Simulation summary

- additional H atom in a-W64B20N16, in one cell, at the most stable site, with nearby atoms W 1.85, W 1.88, B 2.26 Å away: r²SCAN (remark: a learned potential made the glass) vibrational frequency of H in the fixed host (lowest of three modes) 613 cm⁻¹, vibrational frequency of H in the fixed host (middle of three modes) 1152 cm⁻¹, vibrational frequency of H in the fixed host (highest of three modes) 1468 cm⁻¹
- atomic H on the Al-terminated γ-TiAl(110) surface, indices of the four-atom cell, the most weakly bound atom of an adsorbed layer of 10.2 H atoms/nm² (7 per cell), with the others left on the surface, most stable site: rev-vdW-DF2 vibrational frequency of H in the fixed host (lowest of three modes) 440 cm⁻¹, vibrational frequency of H in the fixed host (middle of three modes) 514 cm⁻¹, vibrational frequency of H in the fixed host (highest of three modes) 1754 cm⁻¹
- transition state for diffusion of H into the Si/Ti-terminated C54-TiSi2(131) surface, axes a < b < c, the most weakly bound atom of an adsorbed layer of 9.5 H atoms/nm² (7 per cell), with the others left on the surface, between its most stable site up to 2.15 Å deep and that 2.15 to 4.3 Å deep: rev-vdW-DF2 vibrational frequency of H in the fixed host (lower of two modes across the path) 1222 cm⁻¹, vibrational frequency of H in the fixed host (higher of two modes across the path) 1629 cm⁻¹